Calculated properties

[r²SCAN with semicore states] amorphous InGaZnO4 of low density (5.53 g/cm³), O atom (bonded to 2 Ga and 1 Zn at 1.86 to 1.95 Å), defect-free, quenched sample 6 (remark: such values missed their lab check; a learned potential made the glass): quadrupole coupling C_Q of ¹⁷O = 4.67 MHz
[r²SCAN] a-In2O3, O atom (bonded to 4 In; 3.98 Å from the defect) at interstitial H (charge -1; as a hydroxyl; nearest metals In at 2.6 Å, In at 2.7 Å, In at 3.0 Å, In at 3.2 Å and In at 3.2 Å) (remark: such values missed their lab check; a learned potential made the glass; it may ionize in a larger cell; metals trap two of the electrons, and in HSE06 such forms are almost never as stable as charge +1; includes a lasting rearrangement of the glass; the sign means little, as η is near 1): quadrupole coupling C_Q of ¹⁷O = 1.26 MHz, field-gradient asymmetry η = 0.92
[LAK on r²SCAN geometries] amorphous InGaZnO_x (In/Ga/Zn molar ratio 5/1/3), O atom (bonded to 3 In and 1 Zn; 3.81 Å from the defect) at interstitial H (charge +1; as a hydroxyl; nearest metals Zn at 2.2 Å, Ga at 2.5 Å, In at 2.7 Å, In at 2.7 Å and In at 2.7 Å) (remark: such values missed their lab check; a learned potential made the glass; the structure isn't a minimum in HSE06): quadrupole coupling C_Q of ¹⁷O = -1.34 MHz
[HSE06 on r²SCAN geometries] amorphous In-Ga-Zn oxide (In:Ga:Zn = 5:1:6), O atom (bonded to 4 In and 1 Zn at 1.97 to 2.55 Å), defect-free, quenched sample 1 (remark: such values missed their lab check; a learned potential made the glass): quadrupole coupling C_Q of ¹⁷O = -1.86 MHz
[r²SCAN] amorphous InGaZnO_x (In/Ga/Zn molar ratio 1/3/2), O atom (bonded to 1 In, 2 Ga and 1 Zn; 2.95 Å from the defect) at an O vacancy holding two H (charge +2; as one H on metal and a hydroxyl; the missing O was bonded to 2 In and 1 Ga; nearest metals Ga at 1.9 Å, In at 2.1 Å, In at 2.2 Å, Ga at 3.2 Å and Ga at 3.2 Å) (remark: such values missed their lab check; a learned potential made the glass): quadrupole coupling C_Q of ¹⁷O = -1.49 MHz, field-gradient asymmetry η = 0.43
[HSE06 on r²SCAN geometries] a-GaZnO (Ga:Zn = 1:2), O atom (bonded to 2 Ga and 2 Zn; 3.71 Å from the defect) at an O vacancy (charge +2; the missing O was bonded to 1 Ga and 2 Zn; nearest metals Zn at 2.5 Å, Zn at 2.5 Å, Ga at 2.9 Å, Ga at 3.1 Å and Ga at 3.4 Å) (remark: such values missed their lab check; a learned potential made the glass; includes a lasting rearrangement of the glass; the sign means little, as η is near 1): quadrupole coupling C_Q of ¹⁷O = -2.85 MHz
[HSE06 on r²SCAN geometries] amorphous InGaZnO_x (In/Ga/Zn molar ratio 2/1/1), O atom (bonded to 1 In and 2 Zn; 3.00 Å from the defect) at interstitial H (charge -1; as a hydroxyl; nearest metals Ga at 2.3 Å, Ga at 2.4 Å, Zn at 2.6 Å, Zn at 2.6 Å and Zn at 2.6 Å) (remark: such values missed their lab check; a learned potential made the glass; it may ionize in a larger cell; metals trap two of the electrons, and in HSE06 such forms are almost never as stable as charge +1): quadrupole coupling C_Q of ¹⁷O = 3.04 MHz